First-principles data

formula	symmetry	case	theory	result
SnO2	P42/mnm	rutile-type structure, in shear on (001) along [010], other stresses relaxed	r²SCAN	E_strain at shear strain γ = 1.4% 0.7 meV/atom; E_strain at shear strain γ = 3.5% 4.6 meV/atom; E_strain at shear strain γ = 7% 18.3 meV/atom; E_strain at shear strain γ = 10.5% 41.1 meV/atom; E_strain at shear strain γ = 14% 72.3 meV/atom; E_strain at shear strain γ = 17.5% 111.6 meV/atom
ruthenium (Ru)	P63/mmc	pure shear stress on the (10-11) plane in the [-12-10] direction	r²SCAN	E_strain at shear strain γ = 1.4% 1.7 meV/atom; E_strain at shear strain γ = 3.5% 10.3 meV/atom; E_strain at shear strain γ = 7% 40.9 meV/atom; E_strain at shear strain γ = 10.5% 89.4 meV/atom